Calculated properties

formula	symmetry	system	functional	remark	result
Ge3Si	P21/m	(001) in-plane biaxial strain of +1%	CHGNet 0.3.0 (machine-learned potential)	-	strain energy 0.473 meV/atom; avg. in-plane stress (+ = tension) 0.299 GPa
Co-In compound CoIn8	P-62m	(0001) in-plane biaxial strain of +1.5%	DFT (r2SCAN)	doubtful	strain energy 1.659 meV/atom
LaBi2O4Cl	P4/mmm	(001) in-plane biaxial strain of +0.5%	PBEsol+D3(BJ)-ATM	-	strain energy 0.590 meV/atom; avg. in-plane stress (+ = tension) 1.115 GPa
Mg4SiGe3P2As6	P1	+1.5% axial strain along [001] at fixed cross-section	PET-OMat-S (machine-learned potential)	-	strain energy 1.584 meV/atom; applied uniaxial stress (σ > 0 for tension) 1.390 GPa
LaAsO4	I41/amd	(001) in-plane biaxial strain of -1%	DFT-PBEsol	-	strain energy 1.872 meV/atom; avg. in-plane stress (+ = tension) -1.899 GPa
C28H16N2	C2/c	+3.6% shear deformation between [010] and [001]	r2SCAN+D3(BJ)	-	strain energy 0.081 meV/atom; shear stress 0.076 GPa
Ba2MgS2Br2	I4/mmm	(001) in-plane biaxial strain of +3.6%	SevenNet-0 (machine-learned potential)	-	strain energy 16.20 meV/atom; avg. in-plane stress (+ = tension) 2.217 GPa
B7N3P3As	Imm2	uniaxial [001] strain of +0.8%	GFN1-xTB (tight binding)	-	strain energy 0.663 meV/atom; applied uniaxial stress (σ > 0 for tension) 2.836 GPa